Computed values

In experiments on ZrCl2 (phase not stated), the formation enthalpy is -502 kJ/mol (298.15 K).
Task: estimate the HSE06+D3 result for ZrCl₂ (P6₃/mmc).
Answer: E_form -1.94 eV per atom

Task: estimate the r2SCAN meta-GGA result for ZrRhSb (P63mc).
Answer: cell volume per atom 19.9 Å3/atom

Task: estimate the strained cells' stresses (r2SCAN) result for Ba₂ZnS₃ (Pnma) (temperature: 300, bands: hse06, carriers: holes, doping: 19).
Answer: P-wave modulus M as provided to AMSET 83 GPa

Q: What does r2SCAN meta-GGA give for Mn₂PtZn (I4/mmm)?
A: The magnetic moment is 0.00 μ_B/atom.

Task: estimate the HSE06 hybrid DFT result for NaPt2Se3 (R-3m).
Answer: theoretical minimum direct band gap 1.25 eV

Q: What does r2SCAN+U give for Li4Ni3FeO8 (P-1)?
A: The harmonic volumetric phonon heat capacity ρc_v at 298 K calculated with r²SCAN+U is 3.66 MJ/(m³·K).

Q: What does GGA-PBE give for LuSe₃ (Cmcm)?
A: The cell volume per atom is 24.6 Å3/atom.

Task: estimate the r2SCAN+rVV10, for one domain at 0 K result for rhombohedral CsGeCl₃.
Answer: unsigned longitudinal piezoelectric modulus d in the c direction 13.4 pC/N

Q: What does phonons at Γ and the response to a field (r2SCAN) give for Cu3VSe4 (P-43m)?
A: The low-frequency dielectric constant used as input to AMSET is 8.2 and the effective polar-optical-phonon (POP) energy is 23 meV.

Q: What does r2SCAN meta-GGA give for BaEuSiO₄ (Pnma)?
A: The cell volume per atom is 15.6 Å3/atom.

Q: What does r2SCAN meta-GGA give for KP2N3F2 (P-6)?
A: The magnetic moment is 0.00 μ_B/atom.

Q: What does r2SCAN meta-GGA give for Cs₃AuI₂ (P3̄m1)?
A: The magnetic moment is 0.00 μ_B/atom.

Task: estimate the r2SCAN+rVV10 result for CsCuBr₂ (P4/nmm).
Answer: density 4.83 g/cm^3, energy relative to competing phases 49 meV/atom and cohesive energy per atom 3.14 eV per atom

Q: What does r2SCAN+rVV10 give for NdYSbTe₃ (Pmm2)?
A: The E_form is -1.40 eV per atom.

Q: What does r2SCAN meta-GGA give for Hg₂GeSe₂S₂ (P2₁)?
A: The cell volume per atom is 25.6 Å3/atom.

Task: estimate the r2SCAN meta-GGA result for Li₂GeWN₄ (Pmn2₁).
Answer: cell volume per atom 11.7 Å3/atom

Q: What does G0W0 with spin-orbit coupling give for PtF₄ (Fdd2)?
A: The theoretical band-gap energy is 4.06 eV.

Task: estimate the r2SCAN meta-GGA result for Rb3MoN3 (C2/m).
Answer: density 4.17 g/cm^3, energy relative to competing phases 27 meV/atom and cohesive energy per atom 3.62 eV per atom

As measured, As2Te3 (monoclinic, C2/m) has a band gap of 1.0 eV (0 K).
Task: estimate the HSE06 hybrid DFT result for β-As₂Te₃.
Answer: theoretical minimum direct band gap 0.41 eV

Task: estimate the r2SCAN+rVV10 result for Cd₂WO₄F₂ (Fmm2).
Answer: magnetic moment 0.00 μ_B/atom

Q: What does r2SCAN meta-GGA give for Sr4In3Ge4 (C2/m)?
A: The hyperbolic window width ΔE is 0.10 eV, the chroma is 4, the CIE L* is 75, the CIELAB a* is 3, the CIELAB b* is -4 and the lowest principal plasma energy is 1.81 eV.

Q: What does Boltzmann transport with scattering in proportion to the density of states (r2SCAN's bands fitted to HSE06's, with spin-orbit coupling) give for CuH (P6₃mc)?
A: The n-type Seebeck coefficient S (n = 10²⁰ cm⁻³, T = 600 K, scattering rate ∝ DOS) is -146 μV K⁻¹ and the thermopower at p = 10²⁰ cm⁻³ and T = 600 K with a scattering rate proportional to the density of states is 178 μV K⁻¹.

Task: estimate the HSE06 hybrid DFT result for SrSbO2Br (Cmcm).
Answer: E_form -2.06 eV per atom

Q: What does r2SCAN meta-GGA give for Li₂ZnTiO₄ (I4̄)?
A: The electronic contribution to the dielectric constant is 3.46, the lowest Γ-point optical vibrational wavenumber is 184 cm-1 and the maximum phonon frequency ω_max at Γ (with NAC) is 823 cm-1.